When monoclinic Cd₃ZnHg₂O₆ in C2/m, #12 is calculated with TM (remark: doubtful: it includes the strain energy of another functional's geometry), the mixing energy relative to CdHgO₂ and CdZnO₂ in the R3̄m structure is 41.33 meV/atom.